DFT results

compound; symmetry; method; result
RbSbSeS; P-1, #2; r²SCAN+rVV10 shifted to the HSE06 gap; "refractive index at 589 nm for light polarized at 22° to b 2.22; refractive index at 589 nm for light polarized at 24° to a 2.65; refractive index n for 589 nm light polarised at 14° to the c axis 3.18"
CuAu2PS4; P1; r²SCAN shifted to the HSE06 gap; "refractive index n for 589 nm light polarised at 7° to the c axis 3.04; refractive index at 589 nm for light polarized at 31° to b 3.13; refractive index at 589 nm for light polarized at 45° to a 3.23"
CaRhIO6; P-31c, #163; r²SCAN shifted to the HSE06 gap; "no(589 nm) 2.27; refractive index n in the crystallographic c direction at λ = 589 nm 1.95"
Tl3Bi2SbSe6; C2/m, #12; r²SCAN+rVV10 shifted to the HSE06 gap; "n (λ = 589 nm, E nearly ⊥ ab) 5.23; refractive index at 589 nm for light polarized at 8° to a 5.32; index of refraction along b at a wavelength of 589 nm 5.33"
TlUF5; P2_1/c, #14; r²SCAN+U shifted to the HSE06 gap; "n (λ = 589 nm, E nearly ⊥ ab) 1.71; refractive index at 589 nm for light polarized at 9° to a 1.72; index of refraction along b at a wavelength of 589 nm 1.74"
KCaMnCl6; C2/c; r²SCAN+U+rVV10 shifted to the HSE06 gap; "refractive index at 589 nm for light polarized at 36° to a 1.64; refractive index n for 589 nm light polarised at 39° to the c axis 1.86; index of refraction along b at a wavelength of 589 nm 1.91"
α-boron suboxide; -; r²SCAN shifted to the HSE06 gap; "no(589 nm) 2.39; refractive index n in the crystallographic c direction at λ = 589 nm 2.51"
NiHf2S4; Cm, #8; r²SCAN shifted to the HSE06 gap; "refractive index at 589 nm for light polarized at 51° to a 3.81; refractive index n for 589 nm light polarised at 23° to the c axis 4.23; index of refraction along b at a wavelength of 589 nm 4.25"
Ce2PuO6; P-3m1, #164; r²SCAN shifted to the HSE06 gap; "no(589 nm) 2.55; refractive index n in the crystallographic c direction at λ = 589 nm 2.60"
Cu3Sn(PO4)4; Pm, #6; r²SCAN shifted to the HSE06 gap; "refractive index n for 589 nm light polarised at 37° to the c axis 1.70; refractive index at 589 nm for light polarized at 35° to a 2.04; index of refraction along b at a wavelength of 589 nm 2.92"
CaReBr6; R-3, #148; r²SCAN+rVV10 shifted to the HSE06 gap; "no(589 nm) 2.29; refractive index n in the crystallographic c direction at λ = 589 nm 2.32"
KSrY(BO3)2; P2_1/m, #11; r²SCAN shifted to the HSE06 gap; "refractive index at 589 nm for light polarized at 31° to a 1.67; index of refraction along b at a wavelength of 589 nm 1.73; refractive index n for 589 nm light polarised at 46° to the c axis 1.73"